Computed values

Compound; System; Theory; Remark; +1/-1 trap level above the silicon valence band edge [eV]
interstitial H near the interface of SiO2 on Si(111); 1.2 Å into the amorphous SiO2 from interface 2, bonded to 1 O at charge +1, bonded to 1 Si at charge -1; HISS; "one site in one model; the same calculation in HSE06 missed its lab check"; 0.95